Calculated properties

Q: What does r2SCAN meta-GGA give for CdS(11-20) (R3m) (8.2 Å thick)?
A: The surface energy is 0.43 J/m^2.

Task: estimate the r²SCAN+rVV10 result for β-CrAsO4.
Answer: highest spin moment of any atom 2.535 μ_B

Task: estimate the PBEsol+SOC result for Mg on the Mo site in beta-ZnMoO4 (on 1 of 4 sublattice sites).
Answer: total spin moment per cell 3.999 μ_B, highest spin moment of any atom 0.673 μ_B and largest single-atom μ_orb (magnitude) 0.011 μ_B

Task: estimate the r2SCAN meta-GGA result for NaCaCoH6(110) (F-43m) (4.9 Å thick).
Answer: electron affinity 2.00 eV

Q: What does r2SCAN meta-GGA give for Mg2Cd2STe3(010) (Cm) (11.1 Å thick)?
A: The ionization energy is 5.86 eV.

Task: estimate the HISS+SOC result for the (001) surface of Li9BiSb2 (Immm) (13.9 Å film).
Answer: ionization energy 3.77 eV

Task: estimate the DFT (PBEsol) result for Fe on the Pt site in La3IrPt (C2/m) (on 1 of 6 sublattice sites).
Answer: electronic DOS in a window of about ±0.4 eV centered on the Fermi energy 0.734 states/eV per atom

Task: estimate the MACE-MPA-0 (machine-learned potential) result for CsInBr2 (C2/c) (remark: doubtful: it relaxed to a cell whose proportions differ from the given one's by over 8%).
Answer: Hill-averaged shear modulus GH 2.94 GPa, E_VRH 7.88 GPa, Hill-averaged Poisson ratio 0.340, polycrystalline P-wave velocity 1.834 km s⁻¹, polycrystalline shear wave velocity 0.903 km s⁻¹ and elastic Debye temperature θD 83.70 K

Task: estimate the N12 result for Li on the vanadium site in shcherbinaite (V2O5) (on 1 of 8 sublattice sites).
Answer: total spin moment per cell 2 μ_B and highest spin moment of any atom 0.909 μ_B

Q: What does DFT (PBEsol) give for NaMg2AlS4(100) (I-42m) (12.0 Å thick)?
A: The ionization energy is 6.13 eV.

Task: estimate the SevenNet-0 (machine-learned potential) result for Sn on the Si site in Fe3C-type Pt3Si (on 1 of 8 sublattice sites) (remark: doubtful: it relaxed to a cell whose proportions differ from the given one's by over 8%).
Answer: substitution energy 1.07 eV

Q: What does DFT (PBEsol) give for W on the Ge site in argutite (GeO2) (on 1 of 16 sublattice sites) (remark: doubtful)?
A: The substitution energy is 0.51 eV.

Q: What does DFT (PBEsol) give for Ca2Pd6Sn(0001) (P-3m1) (6.0 Å thick) (remark: doubtful)?
A: The work function φ is 4.53 eV.

Q: What does r2SCAN meta-GGA give for FePtNi2 (I-4m2)?
A: The elastic stiffness c13 is 172.5 GPa, the elastic stiffness c33 is 308.6 GPa, the elastic stiffness c44 is 99.62 GPa, the highest spin moment of any atom is 3.276 μ_B and the Hill-averaged Poisson ratio is 0.323.

Q: What does MS1 give for a neutral Ra vacancy in a sheet of RaGa2Br6 (36 atoms/cell)?
A: The total spin moment per cell is 2 μ_B and the highest spin moment of any atom is 0.092 μ_B.

Task: estimate the r2SCAN meta-GGA result for P substituting for As in Mn4AlC2As (P-6m2) (1 in 4).
Answer: electronic DOS in a window of about ±0.4 eV centered on the Fermi energy 0.416 states/eV per atom, spin polarization around the Fermi energy -20.51 %, total spin moment per cell 34.77 μ_B and highest spin moment of any atom 2.325 μ_B

Q: What does DFT (PBEsol) give for Ba2Mg2AsPH2 (P31m)?
A: The theoretical band gap Eg is 1.50 eV.

Q: What does r2SCAN meta-GGA give for ordered Hg0.5Zn0.5S (R3m)?
A: The theoretical maximum gap around the Fermi energy is 0.778 eV and the theoretical E_LUMO − E_HOMO is 0.778 eV.

Q: What does BLYP+D3 give for Ga on the Mg site in chalcopyrite MgGeAs2 (on 1 of 8 sublattice sites) (remark: doubtful: it includes the strain energy of another functional's geometry)?
A: The substitution energy is 1.20 eV.

Task: estimate the HSE06 hybrid DFT result for a neutral Ge vacancy (site 1 of 2) in ordered Ge0.25Si0.75 (P31m) (72 atoms/cell) (remark: doubtful).
Answer: theoretical maximum gap around the Fermi energy 0.365 eV and total spin moment per cell 0.000 μ_B

Task: estimate the PET-OMat-S (machine-learned potential) result for a neutral Fe vacancy in Zr4FeCo (I422) (24 atoms per supercell, pure elements as reference).
Answer: defect formation energy 1.53 eV

Q: What does r²SCAN+rVV10 give for VMo2CrN4(11-20) (P-6m2) (5.5 Å thick)?
A: The surface energy is 3.06 J/m^2.

Q: What does DFT (PBEsol) give for a neutral Ni-on-Pt antisite (site 1 of 2) in Pt6PdNi8 (C2/m) (30-atom cell)?
A: The electronic DOS in a window of about ±0.4 eV centered on the Fermi energy is 1.482 states/eV per atom, the spin polarization around the Fermi energy is -45.91 %, the total spin moment per cell is 16.11 μ_B and the highest spin moment of any atom is 0.807 μ_B.

Task: estimate the OFR2 result for IrRhZnAl (F-43m) (remark: doubtful: it includes the strain energy of another functional's geometry).
Answer: enthalpy of formation -0.70 eV/atom